Simulation summary

Task: estimate the r²SCAN result for CuBTeSe (Cc) (remark: without LO-TO splitting).
Answer: highest phonon wavenumber at q = 0 (without LO–TO splitting) 548 cm-1

Task: estimate the r²SCAN+D3(BJ) result for ZrAuF6 (P-1).
Answer: average volume per atom 15.1 A^3/atom